Simulation summary

1. otherwise hydrogen-terminated Si(111) surface, band of the scissor of PH2 bonded to Si (one mode per cell) at the reacting site after the step PH3(g) → PH2* + H* (at two neighbouring top atoms (bare Si and bare Si)), in-plane cell area of 1.2 nm²: rev-vdW-DF2 (remark: not checked against measurements; the product may have lower forms) absolute IR intensity A per cell (E-field perpendicular to the surface) 2.2 km/mol
2. CH₃C(CH₃)NH on the N/Ti-terminated (100) surface of TiN: r2SCAN+rVV10//rev-vdW-DF2 (remark: the same calculation in rev-vdW-DF2 missed its lab check) adsorbate binding energy (negative = attractive) -1.15 eV, E_form (ref. CH₄(g), NH₃(g), H₂(g)) 2.37 eV
3. S segregated at the Σ7 (321)[1̄11] symmetric tilt grain boundary in fcc Ir, solute replacing Ir at 1.8 Å from the GB plane, coverage of 1 atom per 0.83 nm²: r2SCAN (remark: this method missed its lab check) impurity segregation energy with respect to the substitutional position in bulk Ir (negative = attractive) -0.76 eV
4. gas-phase dissociation AsH(CF3)⁺ (rearranged) → As(CF3)⁺ (rearranged) + H: ωB97M-V//ωB97X-D3(BJ) (remark: not checked against measurements) D(0 K) 2.73 eV
5. alpha-quartz GeO2 (P3121), vacancy of O next to interstitial H, charge 0, spin 1/2, about C1 symmetry, nucleus: O with 1 H at 0.98 Å and 2 Ge at 1.80 to 2.17 Å, 3.75 Å from the atom with the most spin: DD-PBE0 on HSE06 geometries (remark: this charge is never the stable one) ¹⁷O isotropic hyperfine coupling constant -38.7 MHz, axial component of the ¹⁷O hyperfine tensor, (A∥ − A_iso)/2 -2.57 MHz, ¹⁷O NQCC 8.32 MHz, spin density integrated over the atom's Voronoi cell 0.018 electrons
6. amorphous In-Ga oxide (In:Ga = 1:1), In atom (bonded to 6 O at 2.10 to 2.36 Å), defect-free, quenched sample 4: r2SCAN with semicore states (remark: such values missed their lab check, which had only other elements; a learned potential made the glass) ¹¹⁵In NMR quadrupolar coupling parameter C_Q -188 MHz
7. SiH₄ adsorbate on a clean GaAs(110) substrate, molecular adsorption, coverage 0.74 nm⁻²: rev-vdW-DF2//r2SCAN+rVV10 (remark: the same calculation in r2SCAN+rVV10 missed its lab check) electronic adsorption energy ΔE_ads, exothermic negative -0.29 eV
8. Al(acac) adsorbed on Rh(111), acac: acetylacetonate: optB88-vdW//rev-vdW-DF2 (remark: the same calculation in rev-vdW-DF2 missed its lab check) E_f (vs. Al(s), CH₄(g), H₂O(g), H₂(g)) 1.42 eV
9. AlPt (#198), free-standing 1.5 nm diameter [110] nanowire, 84-atom Al₄₂Pt₄₂ repeat unit: RPBE on rescaled r2SCAN geometries (remark: functionals differ widely on its moments) Fermi-level DOS per atom 0.345 states/(eV atom)
10. dual cation-doped m-ZrO₂ (P21/c) with Gd on 12.5% and Si on 6.25% of cation sites and charge-compensating vacancies on 3.12% of O sites, zero stress, one Zr₂₆Gd₄Si₂O₆₂ special quasirandom structure (SQS): r2SCAN (remark: not checked against measurements) minimum pseudocubic lattice parameter 5.209 Å, pseudocubic lattice parameter b_pc, with a_pc ≤ b_pc ≤ c_pc 5.235 Å, length of the longest pseudocubic cell edge 5.361 Å
11. Pd₅SiSn (#123), cell and coordinates from the r²SCAN meta-GGA: PBEsol + Boltzmann transport with a constant mean free path (remark: the same calculation in r2SCAN missed its lab check) apparent Hall density at T = 295 K based on the magnitude of the average R_H 1.52 ×10²² cm⁻³, Hall mobility per nm of mean free path at 295 K 1.31 cm2/V·s
12. the reaction CCCCC* → CCCC* + C* on Si-terminated MnP-type RhSi(011) (axes b < a < c): rev-vdW-DF2 (remark: this method missed its lab check) activation barrier relative to the adsorbed reactant 1.96 eV
13. heavily gallium-doped 3C-SiC (F-43m, doping concentration 3.0×10²¹ cm⁻³, 6.25% Si-site substitution), non-SOC calculation, ordered array of neutral impurities, host at its undoped r2SCAN lattice constants: HSE06 on r2SCAN geometries (remark: not checked against measurements) no. of itinerant holes per dopant atom 1, computed energy gap of the pure host crystal 2.223 eV
14. α-cristobalite SiO2(101) with 4.9 single silanols per nm², etch step (*CH2)(*O)2SiF + HF(g) + HF(g) → (*CH2)(*O)SiF2 + *OH + HF(g) (HF breaking the Si-O back bond, with a second HF as the proton's relay; CH2 in place of one of the site's O neighbours), 1.63 nm² cell: transition-state theory on rev-vdW-DF2//r2SCAN+rVV10 (remark: r2SCAN+rVV10 missed its lab check on barriers; a higher saddle may lie on the way) common logarithm of the rate coefficient in s⁻¹ for crossing the barrier from the adsorbed state at 25 °C -15.2, common logarithm of the rate coefficient in s⁻¹ for crossing the barrier from the adsorbed state at 250 °C -3.6, common logarithm of the rate coefficient in s⁻¹ for crossing the barrier from the adsorbed state at 600 °C 2.5
15. amorphous Si2N2O with 1.7 NH2, 3.4 OH and 3.4 NH per nm², etch step (*NH)2(*O)Si(OH) + H2O(g) → (*NH)(*O)Si(OH)2 + *NH2 (H2O breaking the Si-N back bond), at the Si that starts bonded to O at 1.62, O at 1.66, N at 1.70 and N at 1.73 Å, whose 1.73 Å bond breaks, 1.18 nm² cell: transition-state theory on r2SCAN+rVV10 (remark: this method missed its lab check on barriers; its edge-sharing tetrahedra may be unusually reactive; one patch of a glass that a learned potential made; one site of one small amorphous model; the surface is metastable, as it has a lower form) log base 10 of the number of barrier crossings per second per open site from the gas at 250 °C and 1 Torr -5.8, log base 10 of the number of barrier crossings per second per open site from the gas at 600 °C and 1 Torr -2.9, common logarithm of the rate coefficient in s⁻¹ for crossing the barrier from the adsorbed state at 25 °C -12.0, common logarithm of the rate coefficient in s⁻¹ for crossing the barrier from the adsorbed state at 250 °C -1.8, common logarithm of the rate coefficient in s⁻¹ for crossing the barrier from the adsorbed state at 600 °C 3.6
16. vacant O site near the boundary between non-crystalline HfO₂ and non-crystalline InGaZnO₄, 4.0 Å into a-InGaZnO₄ from interface 1, 3 Ga neighbors (E_F = E_VBM of a-InGaZnO₄, μ set by O₂ molecules): HSE06 (remark: one site in one model; not converged with the cell's size; not checked against measurements) formation energy (q = +1) 1.70 eV, formation energy (q = 0) 3.74 eV
17. the gas-phase dissociative ionization e⁻ + Hf(EtCp)(NMe2)2 → Hf(EtCp)(NMe2) + NMe2⁺ + 2 e⁻: PBE0-D3(BJ)//ωB97X-D3(BJ) (remark: not checked against measurements; a ground state's spin is unsure; the ion is taken intact, though it has a lower isomer) thermochemical threshold E_th(0 K) 12.61 eV
18. CNH₂(a) → NH₂(a) + C(a), CoSi₂(111), Si termination: harmonic transition-state theory on r2SCAN+rVV10//rev-vdW-DF2 (remark: the same calculation in rev-vdW-DF2 missed its lab check on barriers) lg(k_fwd/s⁻¹) at 200 °C -4.3, lg(k_fwd/s⁻¹) at 300 °C -1.3, lg(k_fwd/s⁻¹) at 400 °C 0.8
19. a bilayer of α-In2Se3 (fourfold side down) on α-In2Se3 (fourfold side up) with its upper layer shifted 1/6 of the cell's long diagonal from AcBbA AbBcA stacking, at +2% biaxial strain, sites lettered from the bottom, anions in capitals, AcBbA BcCaB is at 1/3: r2SCAN+rVV10 (remark: not checked against measurements; a layer's own planes slip at some shifts, so it may keep its form only by symmetry) bilayer energy minus that of the AcBbA BcCaB stacking order 58.13 meV per unit cell, interlayer distance between facing atomic planes 3.393 Å, potential step ΔV (upper minus lower vacuum) -11.8 mV
20. elementary step SiHCl* → SiCl* + H* on the Ru/Si-terminated (110) surface of RuSi in the CsCl structure type: harmonic transition-state theory on rev-vdW-DF2 (remark: this method missed its lab check on barriers) lg(k_fwd/s⁻¹) at 200 °C 10.5, lg(k_fwd/s⁻¹) at 300 °C 11.0, lg(k_fwd/s⁻¹) at 400 °C 11.3, common logarithm of the rate constant of the back reaction in s⁻¹ per site, at 300 °C and unit coverages 10.5
21. gaseous AlCl2(NiPr2), name: dichloro(diisopropylamido)aluminium: B2GP-PLYP-D3(BJ)//ωB97X-D3(BJ) (remark: not checked against measurements) adiabatic ionization energy 7.85 eV, adiabatic electron affinity EA_ad 0.63 eV, negative-ion vertical detachment energy 1.84 eV
22. non-crystalline HfO₂ with 6.7 surface OH groups per square nanometer, reaction AsH3 → AsH2* + H*, 1.19 nm² surface unit cell, gas-phase pressure of 10 Pa: transition-state theory on rev-vdW-DF2//r2SCAN+rVV10 (remark: this method missed its lab check on sticking probabilities; one patch of a glass that a learned potential made; the product can fall back, so it assumes a further step that takes 1 s; with estimated vibrations) log10(net TOF / s⁻¹) at 150 °C, without competing reactions -29.8, log10(net TOF / s⁻¹) at 250 °C, without competing reactions -26.4, log10(net TOF / s⁻¹) at 350 °C, without competing reactions -24.0, log10(net TOF / s⁻¹) at 450 °C, without competing reactions -22.3
23. oxygen vacancy (V_O) in the vicinity of the β-Ga₂O₃(2̄01)/amorphous Al₂O₃ interface, 1.1 Å into the amorphous Al2O3 from interface 1, total charge +2, reaction: H in the O vacancy + H on a nearby anion → the vacancy + H2: HSE06 (remark: one path at one site in one model; the reactants have a lower arrangement; not checked against measurements) E_a (forward) 0.48 eV
24. gas-phase dissociative electron attachment e⁻ + Si(nPr)F3 → Si(nPr)F2 + F⁻: ωB97M-V//ωB97X-D3(BJ) (remark: not checked against measurements) thermochemical threshold E_th(0 K) 3.74 eV
25. Mn_3 on bare Ge(100)-p(2×2) with tilted (buckled) dimers, most stable structure found, including reactions with the surface: rev-vdW-DF2 (remark: the same calculation in r2SCAN+rVV10 missed its lab check; may include a change of the surface itself; an atom lies within the surface; it reacts with the surface, and a lower structure may well be missing) per-atom atomisation energy of the adsorbed cluster into gas-phase atoms, leaving the clean slab 2.99 eV
26. [NiCl₂(OH)(H₂O)₃]- (solvent: water), octahedral, S = 1: ωB97M-V/SMD//B3LYP-D4 with 12 explicit outer waters total IAO charge on the outer water molecules -0.21 e
27. the aqueous cleavage of the Si-O bond of SiF3-OSi(OH)3 (a cluster model of SiO2) by HF with HCl, 3 further explicit waters, etchant at 1 mol/L, its parts already together, associative path: ωB97M-V/C-PCM//B3LYP-D4 (remark: this method missed its lab check; the change with temperature is unreliable) log10 of the pseudo-first-order Eyring rate constant per bond in s⁻¹ at 80 °C and 1 mol/L preassociated etchant 5.0
28. dissociative electron attachment to gas-phase InCl₂(OH₂) producing InCl₂⁻ and H₂O: CCSD(T)//ωB97X-D3(BJ) (remark: not checked against measurements) thermochemical threshold E_th(0 K) -2.75 eV
29. amorphous multicomponent oxide with In, Ga and Zn cations in a mole ratio of 3:2:1, O atom (bonded to 1 In and 2 Ga; 3.60 Å from the defect) at an O vacancy (charge +2; the missing O was bonded to 2 In and 1 Ga; nearest metals In at 2.0 Å, In at 2.4 Å, Ga at 2.6 Å, Ga at 3.0 Å and Ga at 3.4 Å): HSE06 on r2SCAN geometries (remark: such values missed their lab check; a learned potential made the glass) ¹⁷O C_Q 6.21 MHz
30. vacant O site near the boundary between non-crystalline Al₂O₃ and non-crystalline InGaZnO₄, 6.6 Å deep in a-InGaZnO₄, measured from interface 2: TASK (remark: one site in one model; a metastable level in HSE06; the glass itself may hold the carrier; includes a wider rearrangement of the stack; a lower structure may be missing; the same calculation in HSE06 missed its lab check) thermodynamic transition level ε(+2/+1) relative to the valence band maximum of amorphous InGaZnO₄ 2.42 eV
31. InP, S substituting for P, 1E20 defects/cc, defect charge +1, free-carrier scattering off: PBEsol (partly with r2SCAN force constants) + T-matrix and Boltzmann transport (remark: the same calculation in r2SCAN missed its lab check on dopants that give free carriers) lattice thermal conductivity at 300 K with defect scattering from the mass difference only 51.1 W m-1 K-1
32. gaseous Ir(CO)(PF3), name: carbonyl(trifluorophosphine)iridium: ωB97M-V without VV10//ωB97X-D3(BJ) net dipole moment 0.30 D